DFT results

According to LAK on r2SCAN geometries, a Ga atom (neighbours O at 1.82, 1.82, 1.88 and 1.89 Å; nearest metal Ga at 2.93 Å; 3.99 Å from the defect) at an O vacancy holding one H (charge 0; as H on metal; the missing O was bonded to 1 In, 1 Ga and 1 Zn; nearest metals In at 2.1 Å, Zn at 2.1 Å, Ga at 3.0 Å, Ga at 3.5 Å and Zn at 3.7 Å) in reduced-density amorphous InGaZnO4 (ρ = 4.75 g cm⁻³) (remark: not checked against measurements; a learned potential made the glass; the isotropic part lacks core polarization; this form is never the stable one in HSE06) has an isotropic component of the ⁶⁹Ga hyperfine coupling tensor of 24.6 MHz, a smallest-magnitude ⁶⁹Ga A-tensor principal value of 23.1 MHz, a principal ⁶⁹Ga HFCC (middle in magnitude) of 23.4 MHz and a principal ⁶⁹Ga HFCC (largest in magnitude) of 27.2 MHz.